Computed values

Crystal  Space group  Theory  Lowest ω_opt(Γ) (< 0 if imaginary) [cm^-1]  Average ε_∞  Isotropically averaged refractive index n(λ → ∞)  Refractive index difference n_e − n_o
Ba3CdF8  Pm-3m  DFT (PBE)  -102.9  2.463  1.569  0.000